OFR2 gives a (100) slab of Zn3Ca2 in P4/mbm (14.1 Å film) a work function of 2.68 eV. HSE06 predicts that a (11-20) slab of InZn2Sr in R3m (4.4 Å film) has a work function of 3.58 eV. PBEsol predicts that a (010) slab of PdRu6Nb5 in Immm (10.1 Å film) has a work function of 4.26 eV. v2-sregTM gives the (001) surface of Pd6Al5 in Immm (6.4 Å film) a work function of 4.79 eV. vdW-DF-cx gives the (010) surface of YHf5N6 in C2/m (14.5 Å film) a work function of 3.11 eV. HSE06 predicts that a (11-20) slab of Al3AgTi2 in P3m1 (7.3 Å film) has a work function of 3.78 eV. r2SCAN gives a (10-10) slab of GaCu3Au3 in P6_3/m (12.5 Å film) a work function of 4.75 eV. HSE12s gives a (100) slab of Sn2RhLa in Cmcm (4.5 Å film) a work function of 3.46 eV. SG4 gives the (110) surface of RhInBi in F-43m (20.5 Å film) a work function of 4.19 eV. PBEsol predicts that a (11-20) slab of V2CS in R-3m (7.6 Å film) has a work function of 4.35 eV. rev-vdW-DF2 predicts that a sheet of Ta5Te2 in I4/mmm (2 layers) has a work function of 3.81 eV. HSE06 gives a (10-10) slab of La2CaTe3 in P-3m1 (3.9 Å film) a work function of 3.70 eV. PBEsol predicts that a (100) slab of CrMo4W4 in Fmmm (8.8 Å film) has a work function of 4.83 eV. HSE06 predicts that a (111) film of In2Pd (about 7 Å thick, with Zn for the outermost In) has a work function of 4.11 eV. r2SCAN predicts that a (10-10) slab of Ni5Mn in P-62m (11.1 Å film) has a work function of 4.21 eV. LDA gives a (110) slab of BiSnIn in F-43m (12.9 Å film) a work function of 4.27 eV. HSE06 predicts that a (101) slab of RuSrPF in P4/nmm (14.5 Å film) (remark: doubtful) has a work function of 3.90 eV. HSEsol gives a (10-10) slab of Sn6Au3Ni2Pd in P-3m1 (3.6 Å film) (remark: doubtful) a work function of 4.53 eV. PBEsol predicts that a (11-20) slab of Sc2O in P-3m1 (4.8 Å film) has a work function of 3.00 eV. r2SCAN predicts that a (111) slab of L12 Al3Ti (4.6 Å film) has a work function of 4.40 eV. PBEsol gives the v_Se⁰ defect (next to 1 Hf and 2 Ti) in a sheet of VTiHfSe6 (27-atom cell) a work function of 5.15 eV. HSE06 gives the (010) surface of Ca3Pt4Ga2 in C2/m (4.2 Å film) a work function of 3.47 eV. LDA gives a (11-20) film of Ir2CoAl (about 8 Å thick, with Ag for the outermost Al) a work function of 4.76 eV. r2SCAN gives a (110) slab of Bi2SnHg in Fm-3m (8.1 Å film) a work function of 4.02 eV. HSEsol gives a (10-11) slab of Sn4Pt2Ir in R-3m (10.9 Å film) a work function of 4.40 eV. r2SCAN predicts that a (100) slab of RhNbBaAs2 in I-4m2 (10.2 Å film) has a work function of 3.85 eV. LDA predicts that a sheet of BiZnMg in C2/m (2 layers) has a work function of 4.20 eV. HSE06 predicts that a (001) film of TiTaSn (about 7 Å thick) has a work function of 4.17 eV. LDA gives a (010) slab of GaFe2Mn in Immm (4.0 Å film) a work function of 4.78 eV. HSE06 gives a (11-20) slab of ZnIrSr2 in R3m (10.8 Å film) a work function of 2.84 eV. HSE12s gives the (110) surface of ScNi2Ga in Fm-3m (6.3 Å film) a work function of 4.01 eV. HSE12s+SOC gives a (001) slab of Pd2PtLa2 in Immm (12.1 Å film) a work function of 2.31 eV.